AgPdK₅O₂ in P4/mmm, no. 123, uniaxial ε_[001] = +2%, ε⊥ = 0
functional: PBEsol
strain-induced change in total energy: 1.948 meV atom⁻¹
σ (uniaxial, tension positive): 1.166 GPa

CoUSb in F4̄3m, no. 216
functional: LDA
remark: doubtful: the cell isn't fully relaxed
magnetic moment per atom: 0.60 μB per atom

NiV₁₁ in Immm, no. 71
functional: PBEsol
B0: 201 GPa

C24H20ClNO2Se2 in P-1
functional: rVV10
arithmetic mean of the Voigt and Reuss shear moduli: 3.35 GPa
E_VRH: 8.97 GPa
ν_VRH: 0.340

ordered Hf₀.₁₂₅Ti₀.₈₇₅S in P6̄m2, no. 187
functional: SCAN
remark: doubtful: the average over energy may be far from the value at the Fermi level itself, and can even change the other way
DOS near EF (about ±0.4 eV): 0.243 states/eV per atom

silver aluminum selenide in P3m1, no. 156
functional: MVS
hole effective mass mh* harmonically averaged over directions: 0.587 m_0

Cd₄S₂SeTe in P4̄m2, no. 115
functional: PBEsol
atomic volume: 27.6 A^3/atom

Gd₃Si₂ in P4/mbm, no. 127
functional: PET-OMat-S (machine-learned potential)
min. optical phonon freq. at Γ (imag. as negative): 60.08 cm^-1

TaCd₂N₃ in C2/m, no. 12, uniaxial strain ε = +0.8% along [100]
functional: HSE06
atomic volume: 12.5 A^3/atom

Al₃Ti₄ in P6/mmm, no. 191, uniaxial strain ε = +1% along [112̄0]
functional: HSE06
atomic volume: 16.2 A^3/atom

GaAuNb in P6̄m2, no. 187
functional: LDA
ΔHf: -0.25 eV per atom

MnNF in Pmn2₁, no. 31, P = 2 GPa
functional: LAK
magnetic moment per atom: 0.00 μB per atom

Ag₂Te₃ in Fdd2, no. 43
functional: MACE-MPA-0 (machine-learned potential)
remark: without LO-TO splitting
highest optical phonon frequency at Γ: 150 cm^-1

Cd₃PbS₄ in Pm, no. 6
functional: r2SCAN
threshold energy for strong absorption (10 per micrometer): 2.629 eV
reflectivity at 589 nm: 23.59 %
real refractive index (589 nm): 2.887
extinction coefficient at 589 nm: 0.063
real refractive index (193 nm): 1.905
extinction coefficient at 193 nm: 1.600

AlPtZr in P6̄2m, no. 189, uniaxial strain ε = -1% along [11̄00]
functional: r2SCAN
mean strain normal to the load axis: 0.395 %

Ta2SnO6 in C2/c, -4.5% biaxial strain in the (010) plane, other dimensions held
functional: HSE06
remark: doubtful
electron band mass: 1.57 m_0